Computed values

GGA-PBEsol run on InPd2Lu2 (P4/mbm) (remark: doubtful) finished: near-Fermi-level density of states (DOS, window half-width ≈ 0.2 eV) = 0.562 states/eV per atom
GGA-PBEsol run on Cu3Sr2O4Br2 (I4/mmm), N atom occupying an O lattice site (N_{O}), 12.5% N substitution finished: spin polarisation in the vicinity of the Fermi level = -6.71 %